Calculated properties

compound  symmetry  case  method  remark  result
TlBa2PCl2  P-6m2, #187  neutral antisite Tl on the Ba sublattice, 24-atom cell  PBEsol  doubtful  computed widest gap near the Fermi level 0.314 eV
FeGe2  I4/mcm  Pd substituting for Ge, 1 in 16  r²SCAN  -  density of states within about 0.4 eV of the Fermi level 0.463 states/eV per atom; spin polarisation near the Fermi level -19.67 %; net spin moment of the cell 14.01 μB; largest spin moment on one atom 2.081 μB
CoFe2Ge  F-43m, #216  Rh dopant on a Co site, 1 in 8  PBEsol+DMFT  -  largest lasting moment of a d shell in the paramagnet 2.487 μB; largest instantaneous moment of a d shell 2.706 μB
SrSiO3  Pm-3m  Ce substituting for Sr, 1 in 8  HSE06  doubtful  computed widest gap near the Fermi level 2.432 eV; net spin moment of the cell 1 μB; largest spin moment on one atom 0.956 μB